Computed values

1. first TS of In-O cleavage (In2O3 cluster model In(OH)2(H2O)-OIn(OH)2(H2O), etching species Cl⁻, aqueous), 3 further explicit waters, etchant at 1 mol/L, a path on which the metal first binds the new group; at this point: In-Cl forms: ωB97M-V/SMD//B3LYP-D4 In-O Wiberg bond order (bond to the leaving group) 0.42, In-Cl Wiberg bond order (forming bond) 0.15